Calculated properties

[transition-state theory on rev-vdW-DF2//r2SCAN+rVV10 (no better than guessing on published processes)] bare Ru(0001) vs. a-SiO₂ (4.1 OH/nm²), initial uptake of tricarbonyl(trimethylenemethane)ruthenium after the inhibitor butanal (100 Pa; a full layer wherever it stays), precursor at 10 Pa (remark: this method missed its lab check on sticking probabilities; first steps on ideal surfaces, not a film's selectivity; one patch of a glass that a learned potential made; the limits are for a further step that takes 1 s or no time; the reference surface relaxed to a lower form; the slab has a lower form; this approach missed its lab check on selectivity; uptake on Ru(0001) may be too high): lower bound on the orders of magnitude by which uptake is faster on Ru(0001) than on SiO₂ at 250 °C = -3.4, lower bound on the orders of magnitude by which uptake is faster on Ru(0001) than on SiO₂ at 350 °C = -2.7, upper limit of the log10 uptake-rate ratio Ru(0001)/SiO₂ at 250 °C = -1.0, upper limit of the log10 uptake-rate ratio Ru(0001)/SiO₂ at 350 °C = 1.3